{"formula": "gas-phase dissociative electron attachment e⁻ + Ge(tBu)Cl3 → Ge(tBu)Cl2 + Cl⁻", "xc": "ωB97M-V//ωB97X-D3(BJ)", "remark": "not checked against measurements", "minimum energy thermochemically required for the reaction at 0 K [eV]": 0.42}
{"formula": "LuAu3Al7 intermetallic", "sg": "R-3c", "case": "r2SCAN-relaxed structure", "xc": "r2SCAN", "G/A (ballistic) across (0001) [×10¹⁵ S/m²]": 0.184, "G/A (ballistic) across (10-10) [×10¹⁵ S/m²]": 0.312, "G/A (ballistic) across (11-20) [×10¹⁵ S/m²]": 0.304, "G/A (ballistic) across (10-11) [×10¹⁵ S/m²]": 0.296}
{"formula": "zirconium silicide ZrSi2", "sg": "Cmcm", "case": "0.2 at% Si above stoichiometry", "xc": "r2SCAN + transition-state theory with r2SCAN vibrations", "remark": "this method missed its lab check on diffusion in compounds; a lower path may exist", "activation energy for net-transport (non-tracer) diffusion of Zr along the c axis at 300 °C [eV]": 4.15, "log10 of the mass-transport (non-tracer) diffusion coefficient of Zr along the c axis in cm²/s at 100 °C": -56.6, "log10 of the mass-transport (non-tracer) diffusion coefficient of Zr along the c axis in cm²/s at 300 °C": -37.0, "log10 of the mass-transport (non-tracer) diffusion coefficient of Zr along the c axis in cm²/s at 400 °C": -31.6, "c-axis diffusion prefactor D_0 for net mass transport of Zr (non-tracer) [cm²/s]": 0.3, "c-axis diffusion activation volume of Zr for net transport, not tracer diffusion [atomic volumes]": 1.14}
{"formula": "HfO2 glass", "case": "one Ne atom, site of lowest insertion energy in one supercell, nearest atom of the unperturbed glass 2.54 Å from its center, tightest contact Ne–O 2.60 Å, thermal motion neglected", "xc": "r2SCAN+rVV10", "remark": "a learned potential made the glass", "Ne Bader charge [e]": -0.04, "maximum atomic displacement of the glass [Å]": 0.07, "glass strain energy [eV]": 0.02}
{"formula": "dissociative attachment process e + Ta(O)H → O + TaH⁻ in the gas phase", "xc": "ωB97M-V//ωB97X-D3(BJ)", "remark": "not checked against measurements; a ground state's spin is unsure", "minimum energy thermochemically required for the reaction at 0 K [eV]": 7.10}
{"formula": "a-Si3N4 with 4.3 NH2/nm² and 4.3 NH/nm²", "case": "inhibitor layer of butyltrihydroxysilane (bound by Si(nBu)(OH)3 + NH2* → SiC4H11O3* + NH3), lateral cell area: 1.16 nm²", "xc": "HSE06-D3(BJ)//r2SCAN+rVV10", "remark": "r2SCAN+rVV10 missed its lab check on layers' densities and losses; one patch of a glass that a learned potential made; the slab has a lower form", "number of molecules per unit area at saturation (until sites run out or further molecules gain over 0.5 eV less than the first) [molecules per nm²]": 3.4}
{"formula": "H at an interstitial site in amorphous In-Zn oxide (In:Zn = 2:1 at. ratio)", "case": "168-atom cell, configuration 7, Fermi energy at the conduction band edge, ½H2 reference", "xc": "DD-PBE0", "remark": "a learned potential made the glass; not checked against measurements; includes a lasting rearrangement of the glass", "lowest formation energy over all sites for a hydroxyl next to two trapped electrons at charge -1 [eV]": 0.00}
{"formula": "the gas-phase dissociation TiClBr2 → TiClBr + Br", "xc": "CCSD(T)//ωB97X-D3(BJ)", "remark": "not checked against measurements", "D_0 [eV]": 3.85}
{"formula": "hydroxylated MgO(111), with 13.1 bridging OH per nm²", "case": "band of the bend of OH bonded to Hf and three Mg (the higher in wavenumber of 2 such; one mode per cell) at the reacting site after the step O-H* + HfCl4 → O-HfCl3* + HCl, 0.9 nm² cell", "xc": "PBEsol", "remark": "not checked against measurements; the product may have lower forms", "infrared intensity per cell for polarization perpendicular to the surface [km/mol]": 110}
{"formula": "Sn_5 cluster on low-cristobalite SiO2(101) with 4.9 single silanol groups per square nanometre", "case": "without surface reaction", "xc": "r2SCAN+rVV10", "remark": "this method missed its lab check; the flat form isn't level", "energy of the heaped or upright form less the flat-lying form [eV]": -0.48}
{"formula": "W-for-Ni substitution in amorphous Ni50Ta50", "case": "mean across local environments, one per site", "xc": "RPBE on r2SCAN geometries", "remark": "not checked against measurements; a learned potential made the glass; only 2 sites gave a value", "E_sub (vs. bulk W and bulk Ni) [eV]": 1.17}
{"formula": "hexafluoroacetylacetone (enol) adsorbed on Si(100)-(2×1), with one H on each dimer atom", "case": "coverage 0.85 per nm², reacted: C5H3O2F6 (with H from the surface, on Si)", "xc": "r2SCAN+rVV10", "remark": "not checked against measurements; other products may be lower", "energy of reactive adsorption from the gas phase, negative for exothermic adsorption [eV]": -1.67}
{"formula": "formation of N(CH3)2* and SiCl2* from SiCl2N(CH3)2* on (10-11)-oriented hexagonal MoSi2 with a terminating Si layer", "xc": "optB88-vdW//rev-vdW-DF2", "remark": "not checked against measurements", "ΔE_rxn (species adsorbed separately) [eV]": -0.16}
{"formula": "Ru(10-15) bearing a Cp adlayer", "case": "simulation cell of 1.35 nm² in the surface plane", "xc": "RPBE//rev-vdW-DF2", "remark": "not checked against measurements; lies above a mixture of thinner and denser layers in rev-vdW-DF2", "mean formation energy per adsorbate at 3.7 per nm², against CH4(g) and H2(g) [eV]": 6.32}
{"formula": "diffusion of the W self-interstitial along the coincidence interface of tetragonal WSi2(110) with N-terminated TiN(111)", "case": "matched at 4:9 surface cells, rotated by 0.2°, TiN strained by 1.2% and 0.4%", "xc": "RPBE", "remark": "the same calculation in r2SCAN missed its lab check; an idealized interface; a path might leave an antisite behind", "lowest-direction migration energy relative to bulk [eV]": 0.65, "migration barrier in the easiest direction minus the bulk's, plus the segregation energy [eV]": -7.38}
{"formula": "a-WO3 surface (4.1 OH nm⁻²) representing the native oxide of tungsten", "case": "reaction C2H3O2* + H* → AcOH at a full inhibitor layer of acetic acid (bound by AcOH + OH* → C2H3O2* + H2O; 3.4 per nm²), lateral cell area: 1.46 nm²", "xc": "rev-vdW-DF2//r2SCAN+rVV10", "remark": "r2SCAN+rVV10 missed its lab check on layers' densities and losses; one patch of a glass that a learned potential made", "reaction energy with products adsorbed [eV]": 0.63, "ΔE_rxn to the separated products [eV]": 1.29, "desorption energy E_des of the gas-phase product [eV]": 0.66}